DFT results

- Na4Au2PBi (Amm2, #38): LDA V/N 22.5 Å3/atom